Calculated properties

Formula & Symmetry & Case & experiment & Functional & Remark & Result \\
\hline
AgNb$_2$Se$_4$ & P3m1 & - & - & r2SCAN+rVV10 & - & E$_f$ -0.8 eV/atom \\
SrMg6Sn2 & P4/mmm & - & - & r2SCAN & - & average volume per atom 26 Å³ per atom \\
chalcopyrite AISe & - & - & band gap 1.24 eV (chalcopyrite, 300 K) & an optimally tuned hybrid with spin-orbit coupling & - & calculated energy band gap 1.1 eV \\
YCu$_4$Al$_8$ & I4/mmm & - & - & r2SCAN, from the Fermi surface & - & ⟨ħω_p⟩ 4.41 eV \\
Ag$_8$PbCd$_3$Si$_4$Te$_8$Se$_8$ & C2 & - & - & r2SCAN+rVV10 & - & net spin moment 0.0 μB per atom \\
(3 1 0) Sc$_3$TlB surface & Pm$\bar{3}$m & - & - & PBEsol & - & surface energy per unit area 1.5 J m⁻² \\
KGdMo2O8 & P-1 & - & - & r2SCAN+U & the magnetic order is undecided & maximum atomic magnetic moment μ$_{max}$ 6.87 μB; μ_0M_s 0.00 T; energy by which FM order is favored over the best competing order 0.0 meV per magnetic atom \\
Sm$_2$GaTe & Cmcm & neutral vacancy on the gallium sublattice ($\mathrm{V_{Ga}}$), Ga-rich limit & - & r2SCAN & - & defect formation energy 2.6 eV \\
Li3PS4 & I-42m & - & - & r2SCAN & - & average volume per atom 20 Å³ per atom \\
ErZnAsSe & P4/nmm & (001) surface & - & r2SCAN & - & surface energy per unit area 0.5 J m⁻² \\
Ga3AlP4 & I-42m & Cu on Al's site & - & r2SCAN, against HSE06's band edges & - & depth of the defect's deepest level from the nearer band edge 1.07 eV \\
SnVO4 & Cmmm & - & - & HSE06 & - & calculated direct band gap 2.92 eV; calculated band gap with SOC 2.75 eV \\
Bi2W3O10(TeO3)2 & C2/c & - & - & r2SCAN & - & E$_f$ -1.8 eV/atom \\
(1 0 3) MgSn$_2$O$_3$ surface & Pnma & - & - & r2SCAN & - & surface energy per unit area 0.5 J m⁻² \\
Ag2InGaO4 & C2/m & (111) surface & - & r2SCAN & - & VBM depth below vacuum 5.4 eV \\
YCuGe & P63/mmc & (10-13) surface & - & r2SCAN & - & surface energy per unit area 1.4 J m⁻² \\